First-principles data

According to DFT (r2SCAN), a N_S center in ordered LaSe0.75S0.25 (space group Pm-3m, no. 221) (1 in 4) has a near-Fermi-level density of states (DOS, window half-width ≈ 0.4 eV) of 0.557 states/eV per atom.

At the DFT (PBE) level, the (010) surface of TaVP2 (space group Imm2) (8.2 Å film) shows a vacuum work function of 4.79 eV.

At the PBE+D3(BJ) level, Pb substituting for Bi (5-fold site) in beta-BiI (space group C2/m) (1 in 12) shows an a-axis length of 14.52 Å, a length of lattice vector b of 4.378 Å, a lattice constant c of 10.55 Å, an average of the 5 shortest interatomic distances from the doping site of 3.204 Å and a change in cell volume per atom of -0.522 %.

At the DFT (LDA) level, Cu2As (space group P4/nmm, no. 129) (remark: doubtful: it includes the strain energy of another functional's geometry) shows a formation energy per atom of 0.06 eV/atom.

According to DFT (LDA), a freestanding sheet of SbP2 (space group P21/m, no. 11) (1 layer) has a calculated VBM–CBM gap of 0.00 eV.

In experiments on ZnS (zincblende, F-43m), the band gap is 3.7 eV (300 K). At the LAK level, ZnS (space group R3m) shows a calculated largest gap near EF of 3.339 eV and a calculated HOMO-LUMO energy gap ΔEHL of 3.339 eV.

At the HSE06@PBE level, the (110) facet of ordered Ga0.5Al0.5P (space group I-42d, no. 122) (9.6 Å film) shows an ionization potential (IP) of 5.98 eV.

According to DFT (r2SCAN), vanadium on the Sn site (site 2 of 3) in HfSn3O8 (space group Pmmm, no. 47) (1 in 6) has a net μ_spin per cell of 1 μB and a maximum local spin moment of 1.010 μB.

According to r2SCAN+D3(BJ), a freestanding sheet of thallium(I) oxide (space group R-3m, no. 166) (2 layers) has a cleaving energy of 0.35 J/m^2.

At the DFT (PBE) level, Pb4TeSSe2 (space group I4/mmm) (remark: doubtful: the gap is so narrow that the bands may be inverted) shows a harmonic mean of the directional hole effective masses of 0.116 mₑ.

At the r2SCAN0 level, the (11-20) surface of ScAlO3 (space group R3c) (5.1 Å film) shows an ionization potential (IP) of 8.12 eV.

According to optB86b-vdW, a Ti_Hf (q = 0) center in Ti3HfCN3 (space group R3m, no. 160) (32-atom cell) has a near-Fermi-level density of states (DOS, window half-width ≈ 0.4 eV) of 0.376 states/eV per atom.

At the MACE-MPA-0 (machine-learned potential) level, Pr2TiAlO6 (space group R-3) shows a vt (polycrystal) of 2.110 km/s and a Debye characteristic temperature from elastic data of 314.9 K.

At the revTPSS level, the (010) facet of GeSi2N4 (space group P21/m, no. 11) (6.0 Å film) (remark: doubtful: it includes the strain energy of another functional's geometry) shows a surface energy of 2.42 J/m^2.

At the PBE+D3(BJ) level, a freestanding sheet of TaMoS4 (space group Cm, no. 8) (1 layer) shows a near-Fermi-level density of states (DOS, window half-width ≈ 0.2 eV) of 0.473 states/eV per atom.

According to DFT (PBE), Au substituting for Ni in Co3NiSi4 (space group R3) (1 in 4) has an a-axis length of 6.330 Å, a lattice constant c of 7.810 Å, an average of the 13 shortest interatomic distances from the doping site of 2.647 Å and a change in cell volume per atom of 2.749 %.

According to MACE-MPA-0 (machine-learned potential), an O_N center (site 4 of 4) in Ge2HfN4 (space group Cc, no. 9) (1 in 16) has an energy of substitution of -2.03 eV.

At the DFT (PBE) level, MnP-type nickel germanide shows a near-Fermi-level density of states (DOS, window half-width ≈ 0.4 eV) of 0.336 states/eV per atom.

At the PBE+D3(BJ) level, Mo4Te3S5 (space group Cm) shows a calculated largest gap near EF of 0.549 eV and a calculated HOMO-LUMO energy gap ΔEHL of 0.549 eV.

According to DFT (r2SCAN), GeSn3O8 (space group P2/m) has a formation energy per atom of -1.82 eV/atom.

According to DFT (PBEsol), Mn2CoNi (space group P4/mmm, no. 123) has a near-Fermi-level density of states (DOS, window half-width ≈ 0.2 eV) of 0.861 states/eV per atom, a mean Fermi velocity ⟨vF⟩ of 2.557 10⁵ m/s, a spin polarization around the Fermi energy of 40.52 %, a shear modulus (VRH average) of 87.86 GPa, a Young's modulus E in the Hill approximation of 227.4 GPa and an elastic constant C11 of 263.4 GPa.

According to DFT (r2SCAN), the (110) surface of AgCu2Al3 (space group P2/m) (4.8 Å film) (remark: doubtful) has a vacuum work function of 4.49 eV.

At the DFT (PBEsol) level, NaLiTaNbO6 (space group R3, no. 146) shows a cell volume per atom of 11.3 A^3/atom.

At the DFT (LDA) level, the (010) facet of TiMoSi2 (space group P21/m, no. 11) (7.9 Å film) shows a near-Fermi-level density of states (DOS, window half-width ≈ 0.2 eV) of 0.817 states/eV per atom.